{"compound": "O out-diffusion at the Ir(111) surface", "system": "least tightly bound of 6 adsorbed O per cell (10.3 per nm²), returning to its most stable surface site from its most stable site up to 2.15 Å below, with the others kept on the surface", "method": "r2SCAN+rVV10 + harmonic transition-state theory on rescaled rev-vdW-DF2 geometries and vibrations", "remark": "not checked against measurements; the saddle leads to a state with a displaced host atom", "log₁₀ rate constant (s⁻¹) at 200 °C": 8.1, "log₁₀ rate constant (s⁻¹) at 300 °C": 9.0, "log₁₀ rate constant (s⁻¹) at 400 °C": 9.6}
{"compound": "F diffusion into the stepped Mo(321) surface", "system": "F areal density 1.8 nm⁻², from the energetically preferred site in the top 2.15 Å to that 2.15–4.3 Å below the surface", "method": "RPBE + harmonic transition-state theory on rescaled rev-vdW-DF2 geometries and vibrations", "remark": "not checked against measurements; a host atom moved far off its site", "log₁₀ rate constant (s⁻¹) at 200 °C": 4.6, "log₁₀ rate constant (s⁻¹) at 300 °C": 6.0, "log₁₀ rate constant (s⁻¹) at 400 °C": 6.9}
{"compound": "inward migration of atomic nitrogen at the (111) surface of rhodium", "system": "6 N adatoms per cell (10.6 per nm²), the least tightly bound one going from its lowest-energy absorbed state up to 2.15 Å deep to the lowest-energy one 2.15–4.3 Å deep, the rest staying on the surface", "method": "RPBE + harmonic transition-state theory on rescaled rev-vdW-DF2 geometries and vibrations", "remark": "not checked against measurements", "log₁₀ rate constant (s⁻¹) at 200 °C": -0.6, "log₁₀ rate constant (s⁻¹) at 300 °C": 1.8, "log₁₀ rate constant (s⁻¹) at 400 °C": 3.5}